Calculated properties

formula & symmetry & case & functional & computed max. energy gap near E$_{F}$ [eV] & computed energy gap between occupied and unoccupied states [eV] \\
\hline
orthorhombic Sc$_{2}$InN$_{3}$ & Pmmm & - & DFT-HSE06 & 1.775 & 1.775 \\
orthorhombic BaCaSn$_{2}$O$_{6}$ & Pmn2$_{1}$ & neutral missing O atom (site 1 of 4), supercell size: 40 atoms & DFT-HSE06 & 1.755 & 1.438 \\